| crystal | symmetry | functional | remark | result | experimental value |
|---|---|---|---|---|---|
| tetragonal barium magnesium aluminum germanide (Ba2MgAl3Ge4) | P-4m2 | r²SCAN | - | average volume per atom 23.4 Å³/atom | - |
| triclinic TlZrPS5 | P-1 | r²SCAN+rVV10 shifted to the HSE06 gap | - | computed absorption onset energy minus bandgap 0.37 eV; absorption threshold for vertical transitions at α = 10 μm⁻¹ 3.06 eV; α_direct at λ = 589 nm 0.00 per μm; maximum theoretical PV efficiency for a 0.5-micrometer-thick absorber (direct absorption only) 6.8 % | - |
| monoclinic intermetallic AgZn2Al6 | C2/c | r²SCAN | - | nearest-neighbour Zn–Al distance 2.57 angstrom; nearest-neighbour Ag–Al distance 2.65 angstrom | - |
| monoclinic intermetallic Ba2GaSn3 | Cm | r²SCAN | - | interband contribution to ε2 at 3 eV 16; interband contribution to ε2 at 5 eV 7.1 | - |
| monoclinic palladium bismuth telluride (Pd7Bi2Te2) | C2/m | r²SCAN | - | electronic density of states N(EF) with SO coupling 0.28 per eV per atom | - |
| rhombohedral copper nickel sulfide (CuNi3S8) | R-3 | r²SCAN | - | ΔHf -0.36 eV/atom | - |
| monoclinic cesium lanthanum copper sulfide (Cs2La4Cu4S9) | C2/m | HSE06 | - | computed Eg (direct) 1.51 eV; computed band gap in the presence of spin-orbit coupling 1.37 eV | - |
| orthorhombic CoSe2 | - | r²SCAN | metallic, and in good metals electrons carry most of the heat | bulk/shear modulus ratio 1.92; longitudinal sound velocity 4.95 km/s; shear wave velocity 2.74 km/s; Debye-averaged speed of sound 3.05 km/s; θ_Debye 351 K; minimum lattice thermal conductivity 0.86 W/m·K | CoSe2 (phase not stated): Debye temperature = 340 K (single crystal, calorimetric) |